First-principles data

crystal  space group  theory  result
TiO$_{2}$  Pbcn, #60  r2SCAN, at 300 K  DOS effective mass of electrons m$_{de}$ 2.24 m_0; hole density-of-states effective mass 3.88 m_0
Cs5AuI4  C2/m  r2SCAN+rVV10  DOS effective mass of electrons m$_{de}$ 2.32 m_0; hole density-of-states effective mass 4.99 m_0; minimum interband spacing to the next-higher band over near-edge electron states 0.24 eV; smallest principal value of the conduction-band effective mass tensor 0.40 m_0; electron effective mass in the heaviest direction 24.55 m_0; magnitude of the exchange splitting of the conduction band edge 0.00 eV
AuCs$_{4}$I$_{3}$  P4/mmm, #123  r2SCAN+rVV10  DOS effective mass of electrons m$_{de}$ 1.30 m_0; hole density-of-states effective mass 1.63 m_0; minimum interband spacing to the next-higher band over near-edge electron states 0.78 eV; smallest principal value of the conduction-band effective mass tensor 0.30 m_0; electron effective mass in the heaviest direction 1.73 m_0; magnitude of the exchange splitting of the conduction band edge 0.00 eV
Zn3Be8GaTe12  P1  r2SCAN, without spin-orbit coupling, at 300 K  DOS effective mass of electrons m$_{de}$ 3.10 m_0; hole density-of-states effective mass 4.27 m_0